Simulation summary

With DFT (PBE), we obtain for NiAs-type IrSn [P63/mmc] (ε = +4.5% along [1-100], all other strain components zero) (remark: doubtful) a ΔE vs. the undeformed cell of 23.31 meV atom⁻¹.
Calculations on monoclinic InGa2Al3P6 [Pm] (+1.5% isotropic strain within the (010) plane) with GFN1-xTB (tight binding) yield a ΔE vs. the undeformed cell of 4.054 meV atom⁻¹ and an average in-plane stress (tensile positive) of 1.959 GPa.
Calculations on Pt4GeSi3 [Pm] (+1.2% uniaxial strain along [100]) with PET-OMat-S (machine-learned potential) yield a ΔE vs. the undeformed cell of 0.629 meV atom⁻¹ and a uniaxial stress (tension positive) of 1.050 GPa.
Calculations on beta-Ga2O3 [C2/m] (applied [001]–[010] shear of +1.12%) with GFN1-xTB (tight binding) yield a ΔE vs. the undeformed cell of 0.021 meV atom⁻¹ and a τ of 0.081 GPa.
Calculations on CuAu-ordered GaInP2 (+2.4% isotropic strain within the (001) plane) with PET-OMat-S (machine-learned potential) yield a ΔE vs. the undeformed cell of 8.127 meV atom⁻¹ and an average in-plane stress (tensile positive) of 2.239 GPa.
Calculations on trigonal Ge5Si3 [P3m1] (ε_[11-20] = -0.5%, uniaxial) with PW91 yield a ΔE vs. the undeformed cell of 0.244 meV atom⁻¹ and a uniaxial stress (tension positive) of -0.686 GPa.
Calculations on orthorhombic TaNbO5 [Pmc21] (+3% isotropic strain within the (010) plane) with SevenNet-0 (machine-learned potential) (remark: doubtful: it relaxed to a cell whose proportions differ from the given one's by over 8%) yield a ΔE vs. the undeformed cell of 5.036 meV atom⁻¹ and an average in-plane stress (tensile positive) of 1.350 GPa.
Calculations on orthorhombic Fe3PtNi8 [Pmmm] (biaxially strained by +3% in the (100) plane, cell otherwise fixed) with DFT (PBEsol) (remark: doubtful) yield a ΔE vs. the undeformed cell of 27.74 meV atom⁻¹.
Calculations on hexagonal Ru3Rh [P-6m2] (-0.5% isotropic strain within the (0001) plane) with PET-MAD-S 1.6 (machine-learned potential) yield a ΔE vs. the undeformed cell of 1.188 meV atom⁻¹ and an average in-plane stress (tensile positive) of -2.821 GPa.
With r2SCAN+D3(BJ)-ATM, we obtain for an isolated sheet of SnSeS (strained +1.5% along both in-plane axes) a ΔE vs. the undeformed cell of 5.119 meV atom⁻¹ and an avg. in-plane σ_2D (tension > 0) of 1.303 N/m.
With PET-OMAD-S (machine-learned potential), we obtain for orthorhombic Cd3SSeTe [Imm2] (biaxially strained by +2% in the (001) plane, cell otherwise fixed) a ΔE vs. the undeformed cell of 7.370 meV atom⁻¹ and an average in-plane stress (tensile positive) of 1.963 GPa.
Calculations on monoclinic Ag2In2SeTe3 [C2] (-1.2% isotropic strain within the (001) plane) with DFT (PBEsol) yield a ΔE vs. the undeformed cell of 1.725 meV atom⁻¹ and an average in-plane stress (tensile positive) of -0.673 GPa.
Calculations on monoclinic LaTa3O9 [C2/m] (ε_[001] = -0.8%, uniaxial) with DFT (PBEsol) yield a ΔE vs. the undeformed cell of 0.544 meV atom⁻¹ and a uniaxial stress (tension positive) of -1.407 GPa.
With GFN1-xTB (tight binding), we obtain for tetragonal Ga5P2As3 [I-4m2] (-1.6% isotropic strain within the (001) plane) a ΔE vs. the undeformed cell of 3.629 meV atom⁻¹ and an average in-plane stress (tensile positive) of -1.599 GPa.
With MEAM (force field), we obtain for tetragonal Fe2Co3Ni3 [P-4m2] (-2% isotropic strain within the (001) plane) a ΔE vs. the undeformed cell of 8.064 meV atom⁻¹ and an average in-plane stress (tensile positive) of -5.939 GPa.
Calculations on AgCu3In2 [Amm2] (+2.4% biaxial strain in the (001) plane) with MACE-MPA-0 (machine-learned potential) yield a ΔE vs. the undeformed cell of 4.483 meV atom⁻¹ and an average in-plane stress (tensile positive) of 1.800 GPa.